## MgZnO<sub>2</sub> (Pmc21) with 3.12% of the O sites occupied by H (1.3×10²¹ cm⁻³), ordered alloy, periodic array of neutral dopants, site beside 2 Mg and 2 Zn, at the undoped r2SCAN lattice, site symmetry m, no spin-orbit coupling
TASK on r2SCAN geometries results
remark: the same calculation in HSE06 missed its lab check; another form is close in energy, and other methods may prefer it; the Fermi level is uncertain
Fermi level position with respect to the valence band edge (E<sub>F</sub> − E<sub>v</sub>): 4.584 eV
increase in the optical absorption threshold energy: 0.817 eV

## In<sub>2</sub>O<sub>3</sub> (space group Ia-3) with 6.25% of the In atoms replaced by Ce (1.9×10²¹ cm⁻³), periodic array of neutral dopants, site beside 6 O, at the undoped r2SCAN lattice, site symmetry 2, no spin-orbit coupling
TASK on r2SCAN geometries results
remark: the same calculation in HSE06 missed its lab check; another form is close in energy, and other methods may prefer it; dopant states pin the Fermi level, so the carrier count is an estimate
Fermi level position with respect to the valence band edge (E<sub>F</sub> − E<sub>v</sub>): 3.740 eV
increase in the optical absorption threshold energy: 1.089 eV
electron effective mass from the plasma frequency: 0.384 m_0
ħω_p: 1.48 eV

## anatase TiO2 (I41/amd) with Cl on 3.12% of the O sites (1.8×10²¹ cm⁻³), periodic array of neutral dopants, at the undoped r2SCAN lattice, site symmetry m, no spin-orbit coupling
TASK on r2SCAN geometries results
remark: the same calculation in HSE06 missed its lab check; the Fermi level is uncertain
Fermi level position with respect to the valence band edge (E<sub>F</sub> − E<sub>v</sub>): 3.621 eV

## cubic BN (F-43m) containing 1.3×10²¹ cm⁻³ substitutional S on N sites (1.56% site fraction), periodic array of neutral dopants, at the undoped r2SCAN lattice, no spin-orbit coupling
r2SCAN results
remark: the same calculation in HSE06 missed its lab check
Fermi level position with respect to the valence band edge (E<sub>F</sub> − E<sub>v</sub>): 5.307 eV
electron effective mass from the plasma frequency: 0.429 m_0
ħω_p: 2.07 eV